Calculations on trigonal CrMoCN (P3m1) with MACE-MPA-0 (machine-learned potential) yield an E_f of -0.18 eV atom⁻¹.
Calculations on hexagonal Nb₂Co₃Al (P6₃/mmc) with r²SCAN+rVV10 yield an E_f of -0.20 eV atom⁻¹.